| Formula | Functional | Remark | Reaction energy (each species adsorbed separately) [eV] |
|---|---|---|---|
| reaction of adsorbed RhCl(PF3)2 with adsorbed BH2 to form adsorbed Rh(PF3)2 and BH2Cl on Rh(100) | rev-vdW-DF2 | this method puts whole depositions too far uphill; a bond is so stretched that an adsorbate may be little more than its pieces; a ligand is bound by another atom than usual | 0.84 |